DFT results

## m-ZrO2, chlorine substituting for oxygen paired with gallium substituting for zirconium, charge -1, spin 1/2, on the O site with 3 Zr at a mean 2.09 Å, about C1 symmetry, nucleus: Zr with 7 O at 2.07 to 2.27 Å, 3.18 Å from the atom with the most spin
DD-PBE0 on HSE06 geometries results
remark: not checked against measurements; this charge is never the stable one
quadrupole coupling eQVzz/h of ⁹¹Zr: -11.8 MHz